gaseous APTES, name: (3-aminopropyl)triethoxysilane by ωB97X-D3(BJ) -> net Hirshfeld charge on the NH2 fragment -0.06 e, lowest net charge of one CH2 group from Hirshfeld population analysis -0.08 e, maximum Hirshfeld group charge q_max(CH2) 0.10 e, Hirshfeld charge on Si 0.50 e, Hirshfeld atomic charge of each O -0.26 e, Hirshfeld partial charge of each CH3 moiety 0.02 e